First-principles data

r2SCAN+rVV10 gives SrBiO$_2$Br in Cmcm a density of 6.56 g/cm³ and a cohesive energy of 4.52 eV/atom.
DFT-r2SCAN gives U$_4$Ru$_7$As$_6$ in Im$\bar{3}$m a density of 12.04 g/cm³, an energy above competing phases of -77 meV/atom, a cohesive energy of 5.61 eV/atom and a states at Fermi level of 0.45 per eV per atom.